First-principles data

compound; case; theory; remark; ΔG_rxn at 25 °C [kJ mol⁻¹]
aqueous reaction C2H8O2Si2 (SMILES C[Si]1(C)O[SiH2]O1) + H3PO4 → Si(CH3)2(OSiH2OH)(OP(O)(OH)2); undissociated species, c = 1 mol/L, pure H2O as implicit solvent only; r²SCAN-D4/SMD//B3LYP-D4; checked against only a few measurements; -90.2